Computed values

| Crystal | Symmetry | System | Method | Remark | Mean Fermi velocity [10⁵ m/s] |
|---|---|---|---|---|---|
| AlInNSb | P3m1, #156 | +1.5% shear strain between [11-20] and [1-100] | PBEsol+D3 | doubtful | 3.998 |
| GaZn | P4/mmm | - | GGA-PBE | doubtful | 13.37 |